## gaseous Al(CH3)2(PH2)
ωB97X-D3(BJ) results
dipole moment: 1.58 D

## gaseous Mo((CH3)3CN)2Cl2
ωB97X-D3(BJ) results
dipole moment: 4.98 D

## gaseous SiH(CH3)2(OCH2CH3)
ωB97X-D3(BJ) results
dipole moment: 0.86 D

## gaseous Fe(C16H21N) (C16H21N has SMILES CCCCN(Cc1ccc[cH-]1)C[c-]1cccc1), from the crystal with space group P21/c, 4 formula units per primitive cell
rev-vdW-DF2 results
dipole moment: 0.69 D
mean Fe-C bond length: 2.024 Å

## gaseous NiH2(tmeda), tmeda: tetramethylethylenediamine
ωB97X-D3(BJ) results
dipole moment: 6.79 D

## gaseous MoH(SiHCl2)(C6H6)(CO)2
ωB97X-D3(BJ) results
dipole moment: 7.59 D

## gaseous Al(OH)(Me-amd)2, name: bis(N,N'-dimethylacetamidinato)(hydroxo)aluminium
ωB97M-V without VV10//ωB97X-D3(BJ) results
dipole moment: 3.79 D

## gaseous Ti(PH2)Br3
ωB97X-D3(BJ) results
dipole moment: 0.74 D

## gaseous Nb(CH3CH2O)F4
ωB97X-D3(BJ) results
dipole moment: 3.99 D

## gaseous Ce(dmap)4, from the crystal with space group P6122, 6 formula units per primitive cell
rev-vdW-DF2 results
dipole moment: 0.00 D
mean Ce-O bond length: 2.209 Å
mean Ce-N bond length: 2.848 Å

## gaseous Ru(C2H5)I(CO)3
ωB97X-D3(BJ) results
dipole moment: 4.37 D

## gaseous Ir(C2H5)CpI
ωB97X-D3(BJ) results
dipole moment: 5.85 D

## gaseous Pd(NH2)(hfac), name: amido(hexafluoroacetylacetonato)palladium
ωB97M-V without VV10//ωB97X-D3(BJ) results
dipole moment: 1.27 D

## gaseous Hf(CH3O)(CH3)3
ωB97X-D3(BJ) results
dipole moment: 1.55 D

## gaseous La(NH2)(NEtMe)2, name: amidobis(ethylmethylamido)lanthanum
ωB97M-V without VV10//ωB97X-D3(BJ) results
dipole moment: 0.36 D

## gaseous Ga(CH3N(CH3)NH)F2
ωB97X-D3(BJ) results
dipole moment: 4.12 D

## gaseous Ti(SiHClI)I3
ωB97X-D3(BJ) results
dipole moment: 1.82 D

## gaseous RhH(SH)Cl(CO)2
ωB97X-D3(BJ) results
dipole moment: 4.33 D

## gaseous MoO(BCl2O)(acac)2Cl, acac: acetylacetonate
ωB97X-D3(BJ) results
dipole moment: 9.89 D

## gaseous Si(CH2CH3)(OCH3)3
ωB97X-D3(BJ) results
dipole moment: 1.18 D

## gaseous Gd(bipy)(S2CNEt2)3, from the crystal with space group P21/c, 4 formula units per primitive cell
rev-vdW-DF2 results
dipole moment: 5.16 D
mean Gd-S bond length: 2.832 Å
mean Gd-N bond length: 2.548 Å

## gaseous ScH(acac)2, acac: acetylacetonate
ωB97X-D3(BJ) results
dipole moment: 3.79 D

## gaseous RuHBr(CO)4
ωB97X-D3(BJ) results
dipole moment: 4.11 D

## gaseous Mo(SiH2Br)Br3
ωB97X-D3(BJ) results
dipole moment: 1.57 D

## gaseous Ta((CH3)3CN)(N(CH3)2)2(SiHCl2)
ωB97X-D3(BJ) results
dipole moment: 4.56 D

## gaseous Co(C2H5)Cl
ωB97X-D3(BJ) results
dipole moment: 2.92 D

## gaseous Ti(CH3CH2O)Cl3
ωB97X-D3(BJ) results
dipole moment: 4.16 D

## gaseous triplet CuH(OH)I
ωB97X-D3(BJ) results
remark: a species has a lower, rearranged form; a species is a high-lying triplet, not what would really form
dipole moment: 1.56 D

## gaseous ZnC14H28N2S4, the monomer of Zn2(C7H14NS2)4 (C7H14NS2 has SMILES CCCCN(CC)C(=S)[S-]), from the crystal with space group Pbca, 4 formula units per primitive cell, an ordered model of a disordered crystal
rev-vdW-DF2 results
dipole moment: 0.32 D

## gaseous NbH(CO)4
ωB97X-D3(BJ) results
dipole moment: 4.78 D

## gaseous Mo(CH2CHCHCH2)2(SiH2Cl)Cl
ωB97X-D3(BJ) results
dipole moment: 4.85 D

## gaseous IrCp(CO)(thf), name: carbonyl(cyclopentadienyl)(tetrahydrofuran)iridium
ωB97M-V without VV10//ωB97X-D3(BJ) results
dipole moment: 4.51 D